Mo11Nb in #71
functional: r2SCAN meta-GGA
crystallographic density Dx: 10.02 g/cm3
nearest-neighbor distance averaged over all atoms: 2.723 Å
lattice parameter a: 4.476 Å
unit-cell edge length b: 6.326 Å
c-axis lattice parameter: 13.44 Å
mean Nb-site bond distance (CN = 8): 2.754 Å

Zr2GeBiTe2 in #115
functional: DFT-LDA
optical reflectance for 589 nm light: 49.55 %
n(589 nm): 3.991
extinction coefficient at 589 nm: 2.595
n(193 nm): 1.183
extinction coefficient at 193 nm: 2.339

Ca2LiGe3Al4 in P-4m2
functional: MACE-MPA-0 (machine-learned potential)
ΔEf: -0.27 eV atom⁻¹

NbHfSrNaO6 in #216, +2% equibiaxial strain in (001)
functional: r2SCAN meta-GGA
theoretical bandgap energy: 2.86 eV

Na2InGaSe4 in Amm2
functional: WC
conduction-band effective mass: 0.16 mₑ

Ni2CrTe4 in #12
functional: optPBE-vdW
net magnetic moment μ: 0.33 Bohr magnetons per atom

W3VNb2 in #123
functional: r2SCAN meta-GGA
electronic DOS in a window of about ±0.2 eV centered on the Fermi energy: 0.717 states/eV per atom

GaCr3C2 in #194
functional: HSEsol
theoretical bandgap energy: 0.00 eV